First-principles data

Compound; System; Functional; Remark; Minimum N-Ru distance between adsorbate N and surface Ru [Å]
NF3 adsorbed on bare Ru(0001); coverage 0.99 per nm², intact; rev-vdW-DF2; at best metastable, as a reacted form is lower in r2SCAN+rVV10; 1.96